Simulation summary

Within r²SCAN, Pd3Se8 in #148 is found to have an upper edge of the occupied d band of -1.92 eV.
Pd2Se in #62 was studied in r²SCAN, where its upper edge of the occupied d band equals -1.15 eV.